DFT results

formula  space group  case  lab value  functional  result
Cu3VO4  C2/c  -  -  HSE06  magnetic moment per atom 0.00 μ_B/atom
2H-TaS2  P63/mmc  -  -  r2SCAN+rVV10  maximum local magnetic moment 0.32 Bohr magnetons; spontaneous magnetization 0.00 T; ferromagnetic stabilization energy relative to the lowest competing magnetic order -30 meV per magnetic atom
K<sub>2</sub>SbOF<sub>5</sub>  P3<sub>1</sub>  -  -  r2SCAN+rVV10  magnetic moment per atom 0.00 μ_B/atom
BiNbO4  Pnna  -  -  r²SCAN  K<sub>0</sub> 88 GPa
Pb<sub>3</sub>Ir<sub>2</sub>S<sub>3</sub>  R-3  -  -  r2SCAN+rVV10  calculated band gap E<sub>g</sub> 0.23 eV
Nb<sub>5</sub>Co(010) surface  Cmmm  no spin  -  r²SCAN  E<sub>surf</sub> 2.27 J m⁻²
Ni<sub>2</sub>TiTe<sub>2</sub>  Pnma  -  -  r²SCAN  theoretical density 6.92 g/cm3; energy above the lowest-energy combination of other phases 55 meV per atom; E<sub>coh</sub> per atom 4.19 eV/atom; DOS(E<sub>F</sub>) 0.71 per eV per atom
NaTiO(OH)<sub>3</sub>(10-11) surface  R-3  -  -  r²SCAN  ionization potential 6.45 eV
NdZrSb  I4/mmm  -  -  r²SCAN  theoretical density 7.32 g/cm3; energy above the lowest-energy combination of other phases 18 meV per atom; DOS(E<sub>F</sub>) 0.85 per eV per atom
RbNa<sub>2</sub>Li<sub>9</sub>Si<sub>12</sub>O<sub>30</sub>  C2/m  -  -  r2SCAN+rVV10  theoretical density 2.51 g/cm3; E<sub>coh</sub> per atom 5.79 eV/atom
HgGaS<sub>2</sub>Cl(001) surface  I-42d  -  -  band alignment in G0W0 (on r2SCAN's bands)  G0W0 ionization potential of the most stable surface 8.23 eV; electron affinity from one-shot GW 5.37 eV
Ba<sub>5</sub>Hg<sub>3</sub>O(001) surface  P4/mmm  -  -  r2SCAN+rVV10  E<sub>surf</sub> 0.35 J m⁻²
Y4Ge3  I-43d  (211) surface  -  r²SCAN  E<sub>surf</sub> 1.31 J m⁻²
Sr<sub>6</sub>Nb<sub>7</sub>O<sub>21</sub>  R-3  -  -  r²SCAN  shear elastic modulus 100 GPa; modulus of elasticity in tension 256 GPa
diopside (CaMgSi2O6)  C2/c  -  density = 3.3 g/cm³ (diopside, approximate value)  r2SCAN+rVV10  theoretical density 3.31 g/cm3; energy above the lowest-energy combination of other phases -19 meV per atom; E<sub>coh</sub> per atom 6.32 eV/atom
CuVO<sub>2</sub>  C2/m  -  -  r2SCAN+U  K<sub>0</sub> 160 GPa